DFT results

- NbPd2CoSi4 [Pm]: r²SCAN computed electronic band gap 0.00 eV
- SiSeS [P4/mbm]: mBEEF computed electronic band gap 0.00 eV
- Sb3Te4 [P63/m], on the lattice of Sb3Se4: HSE computed electronic band gap 0.00 eV
- HfZrSTeSe2 [Pm], -2.25% biaxial strain in the (100) plane: r2SCAN+D3(BJ) computed electronic band gap 0.00 eV
- Na2AgTl3S6 [C2/m], +2.25% biaxial strain parallel to (001): HSE computed electronic band gap 0.86 eV
- MgLa2ZrO6 [R-3], +1.5% equibiaxial strain in (0001), other strain components zero: M06-HF computed electronic band gap 13.07 eV
- strontium hydride fluoride (SrHF) [P4/nmm]: B1WC computed electronic band gap 3.85 eV
- InNbP2O8 [C2/m], P = 6 GPa: HSE computed electronic band gap 1.82 eV
- LaSc2Si4 [Immm], -0.5% biaxial strain in the (001) plane: vdW-DF-C09 computed electronic band gap 0.00 eV
- RhC6N6H3 [P-31m]: MGGAC computed electronic band gap 6.01 eV
- MnCoPd2Ni8 [P-1], +2.4% biaxial strain parallel to (001): HSE12s computed electronic band gap 0.00 eV
- Rb3NbO8 [I-42m]: PBEsol+DMFT computed electronic band gap 4.33 eV
- Pt2PdNi4 [R3m], moments aligned ferromagnetically: r²SCAN computed electronic band gap 0.00 eV
- TiWMoCo [Imm2], with the lattice vectors of TiNbMoCo: SOGGA11 computed electronic band gap 0.00 eV
- Nb3Au2 [I4/mmm], -1.5% axial strain in the [001] direction: vdW-DF2 computed electronic band gap 0.00 eV
- Sc3Sb2Se [Immm]: HSE12s+SOC computed electronic band gap 0.00 eV
- 1T-ZrTe2 [P-3m1], +1.6% uniaxial strain along [1-100]: HSEsol computed electronic band gap 0.00 eV
- Pb2CdSnTe4 [R3m], -1.5% axial strain in the [0001] direction: HSE12 computed electronic band gap 0.71 eV
- Zr4Ru2NiGa [R-3m], +1.6% axial strain in the [0001] direction: DFT-LDA computed electronic band gap 0.00 eV
- SrAu4Sb2 [R-3m]: HSE computed electronic band gap 0.00 eV
- Hg3PbS2Se2 [Cmm2]: PBEsol+D3 computed electronic band gap 0.45 eV
- RbRuO3 [P21/c], with the lattice vectors of KRuO3: GGA-PBEsol (remark: doubtful: the gap is so narrow that the bands may be crossed or inverted) computed electronic band gap 0.11 eV
- Nb9AsO25 [P4/n], +3% axial strain in the [110] direction: HSE computed electronic band gap 3.72 eV
- rhombohedral BiAlO3, +1% equibiaxial strain in (11-20), other strain components zero: DD-r2SCANH computed electronic band gap 4.80 eV